Simulation summary

With ωB97M-V//ωB97X-D3(BJ), we obtain for the gas-phase dissociation Ni(CO)3(PMe3)⁺ → Ni(CO)3⁺ + PMe3 (remark: not checked against measurements; far from the other functionals; the double hybrid and the other functionals disagree) an energy of dissociation at 0 K of 2.06 eV. With RPBE on r²SCAN+rVV10 geometries, we obtain for one Re atom on free-standing pristine monolayer 1T-PtSe2 (remark: the same calculation in r2SCAN+rVV10 missed its lab check; a second code binds it more weakly) an E_bind at the most favourable binding site, free-atom reference, positive when bound of 3.80 eV. Calculations on CH3OH* → CH3O* + H* on the Si-terminated C54-TiSi2(111) surface with optB88-vdW//rev-vdW-DF2 (remark: the same calculation in rev-vdW-DF2 missed its lab check) yield a barrier height from the adsorbed reactant to the transition state of 0.44 eV and a transition-state energy referenced to the vapour-phase reactant of -0.06 eV. With transition-state theory on rev-vdW-DF2//r²SCAN+rVV10, we obtain for the reaction O-[C3H9Si]* + Hf(MeCp)2Me(OMe) → O-Hf(MeCp)2(OMe)* + [C3H9Si]Me (Hf(MeCp)2Me(OMe) = methoxo(methyl)bis(methylcyclopentadienyl)hafnium) at a full inhibitor layer of (dimethylamino)trimethylsilane (bound by SiMe3(NMe2) + H* → SiC3H9* + C2H7N; 2.5 per nm²), less one molecule per cell, on a-HfO2 slab with 6.7 surface OH per nm² (1.19 nm² supercell, gas pressure 10 Pa) (remark: not checked against measurements; an unconfirmed saddle; one patch of a glass that a learned potential made; with estimated vibrations) a lg(k/s⁻¹) for the reaction starting from the adsorbed state, 250 °C of -19.3. With r²SCAN, we obtain for an O atom (bonded to 1 In and 3 Zn; 3.72 Å from the defect) at interstitial H (charge +1; as a hydroxyl; nearest metals Zn at 2.3 Å, Ga at 2.4 Å, In at 2.5 Å, In at 2.8 Å and Zn at 3.0 Å) in amorphous InGaZnO4 generated with a cooling rate of 3 K/ps (remark: such values missed their lab check; a learned potential made the glass; includes a lasting rearrangement of the glass) a nuclear quadrupole coupling constant C_Q of ¹⁷O of -2.84 MHz and a η_Q of 0.82. Calculations on the aqueous conversion of [AsO2(HO2)(OH)]⁻ (tetrahedral, singlet, ligand bound by 1 O, protonated at O) to [As(HO2)(OH)5]⁻ (octahedral, singlet, ligand bound by 1 O, protonated at O) (balanced by liquid water; ligand, in any protonation state: peroxide) with PBE0-D3(BJ)/SMD//B3LYP-D4 with no outer waters (remark: not checked against measurements) yield a ΔG⦵ at 25 °C of 33.8 kJ/mol. With ωB97M-V//ωB97X-D3(BJ), we obtain for the gas-phase dissociation ZnMeCl⁺ → ZnMe⁺ + Cl (remark: not checked against measurements) an energy of dissociation at 0 K of 1.61 eV. With RPA@PBEsol//r²SCAN+rVV10, we obtain for adsorbed H2S on TMS-capped α-cristobalite SiO2(101), 2.4 O-TMS/nm² and 2.4 OH/nm² (0.61 intact molecules per nm²) (remark: not checked against measurements; one of several forms of this termination) an energy of adsorption, negative when adsorption is favorable of -0.32 eV. Calculations on NbIr (P4/mmm, no. 123) (r2SCAN lattice parameters and atomic positions) with PBEsol (remark: the lattice has imaginary phonons at 295 K in one or more functionals) yield an average Fermi velocity of 7.20 ×10⁵ m/s. With HSE06, we obtain for interstitial helium (He_{i}) diffusion in 4H-SiC (P63mc, no. 186) (path: the lowest for long-range travel within one plane, charge 0) (remark: a rival form or path lies close; not checked against measurements) a pressure derivative of the migration barrier, dE_m/dP of 2.2 Å3, a rate of change of the diffusion barrier with equibiaxial tensile strain in the (001) plane of -8 meV/%, a lowest (signed) strain coefficient of the migration energy among orientations, under uniaxial tension along [100] of -57 meV/% and a maximum strain derivative of the migration barrier over orientations, uniaxial stress along [100] (tensile strain positive) of 24 meV/%. With ωB97X-D3(BJ), we obtain for an intermediate in the gas-phase ligand-exchange reaction RhCl(CO)2 + AlH3 → RhH(CO)2 + AlH2Cl (singlet, both breaking and forming bonds present) a length of the Rh–Cl bond that is cleaved in the reaction of 2.39 angstrom, a Rh-Cl Mayer bond order (bond broken by the reaction) of 0.45, a length of the Al–H bond that is cleaved in the reaction of 1.77 angstrom, an Al-H Mayer bond order (bond broken by the reaction) of 0.41, a rhodium–hydrogen distance for the bond that the reaction forms of 1.68 angstrom and a Rh-H Mayer bond order (bond formed by the reaction) of 0.49. With ωB97M(2) with measured sublimation enthalpies and rev-vdW-DF2's formation energy of the solid, we obtain for the reaction NbI5(g) + 2 SiCl4(g) + 13/2 H2(g) → NbSi2(s) + 8 HCl(g) + 5 HI(g) (remark: the same calculation in ωB97M-V missed its lab check) a reaction enthalpy at 298 K of 6.88 eV. Calculations on an O atom (bonded to 3 In and 1 Zn; 2.76 Å from the defect) at an O vacancy holding one H (charge +1; as H on metal; the missing O was bonded to 1 In and 3 Zn; nearest metals Zn at 1.7 Å, Zn at 1.9 Å, In at 2.2 Å, Zn at 2.5 Å and Ga at 3.6 Å) in a-InGaZnO (In:Ga:Zn = 1:1:4) with HSE06 on r²SCAN geometries (remark: such values missed their lab check; a learned potential made the glass) yield a nuclear quadrupole coupling constant C_Q of ¹⁷O of -3.05 MHz. With HSE06, we obtain for N_{Si} in beta-Si3N4 (charge -2, spin 1/2, about C1 symmetry, nucleus: Si with 4 N at 1.73 to 1.78 Å, 2.76 Å from the atom with the most spin) (remark: the isotropic part lacks core polarization) a ²⁹Si principal hyperfine coupling constant (smallest in magnitude) of -11.8 MHz, a median-magnitude eigenvalue of A(²⁹Si) of -12.7 MHz and a silicon-29 hyperfine interaction along the principal axis of strongest coupling of -18.1 MHz. Calculations on *CH3C(CH)N + *O → *CH3C(C)N + *OH on Mo(321) with rev-vdW-DF2 (remark: this method missed its lab check) yield an activation barrier with respect to the separately adsorbed reactants of 1.34 eV. Calculations on gas-phase negative ion formation via e⁻ + SiOBr2 → SiBr2⁻ + O with B2GP-PLYP-D3(BJ)//ωB97X-D3(BJ) (remark: not checked against measurements) yield a thermodynamic energy threshold E_thr at 0 K of 4.03 eV. With PBE0-D3(BJ)//ωB97X-D3(BJ), we obtain for the product-side complex on the gas-phase silylation pathway from RhCl3 + SiH4 to Rh(SiH3)Cl2 + HCl (calculated as a singlet) (remark: not checked against measurements; a ground state's spin is unsure) an enthalpy relative to the separated reactants at 298 K of -148.3 kJ/mol. With ωB97M-V//ωB97X-D3(BJ), we obtain for gaseous TaHF⁺ (triplet, cation of: fluorohydridotantalum) (remark: the singlet is spin-contaminated, so the true gap is probably about twice this) a singlet–triplet electronic energy gap (E_S − E_T) of 0.25 eV. With r²SCAN+SOC, we obtain for hexagonal ZrP (P63/mmc, no. 194) (r2SCAN lattice parameters and atomic positions) an average Fermi velocity of 5.24 ×10⁵ m/s. With HSE06 on r²SCAN geometries, we obtain for an In atom (neighbours O at 2.07, 2.11, 2.13, 2.16 and 2.22 Å; nearest metal In at 3.25 Å; 3.79 Å from the defect) at an O vacancy (charge +1; the missing O was bonded to 1 In and 3 Zn; nearest metals In at 2.1 Å, Zn at 2.2 Å, Zn at 2.5 Å, Zn at 2.7 Å and Zn at 3.3 Å) in amorphous In-Ga-Zn oxide (In:Ga:Zn = 3:1:1) (remark: not checked against measurements; a learned potential made the glass; it may ionize in a larger cell; this method's Ga and In couplings were 30 to 70% too small in two measured radicals; the isotropic part lacks core polarization; this form is never the stable one in HSE06) an isotropic hyperfine constant A_iso of ¹¹⁵In of 170 MHz, an A_min(¹¹⁵In) (hyperfine principal value of smallest magnitude) of 167 MHz, a middle eigenvalue of the In-115 hyperfine matrix (ordered by magnitude) of 168 MHz and a strongest principal hyperfine coupling to the indium-115 nucleus of 174 MHz. With rev-vdW-DF2 on r²SCAN+rVV10 geometries, we obtain for the reaction Si-N + NH3 → Si-NH2 + H-N of one molecule with one Si-N bond in vitreous Si2N2O (N bound to 3 Si is displaced from Si with 1 O and 3 N ligands, at a single representative 1.69 Å bond forming Si–N–Si angles of 90° and 156°) (remark: not checked against measurements; a learned potential made the glass) a reactant complex energy with respect to the isolated molecule and the empty glass of 0.95 eV. With rev-vdW-DF2, we obtain for AlCl overlayer on Pt(111) (slab cell with a surface area of 1.29 nm²) an eΦ at an adsorbate coverage of 0.8 per nm² of 6.04 eV, an average Bader charge per adsorbate at a coverage of 0.8 nm⁻² of 1.34 e, an eΦ at an adsorbate coverage of 3.1 per nm² of 6.15 eV, an average Bader charge per adsorbate at a coverage of 3.1 nm⁻² of 1.35 e, an eΦ at an adsorbate coverage of 4.7 per nm² of 6.18 eV and an average Bader charge per adsorbate at a coverage of 4.7 nm⁻² of 1.35 e. With optB88-vdW//rev-vdW-DF2, we obtain for the CH2CH2CHC adsorbate on Ru(0001) (remark: the same calculation in rev-vdW-DF2 missed its lab check) a formation energy relative to CH4(g) and H2(g) of 2.85 eV. Calculations on rock-salt Al0.67Sc0.33N with 12.5% Hf substitution and 4.17% compensating cation vacancies (both per cation site) (zero pressure, one Al24Sc16Hf6N48 SQS) with HSE06 on r²SCAN+rVV10 geometries (remark: this method missed its lab check) yield a calculated E_gap (counting any defect levels) of 1.4 eV.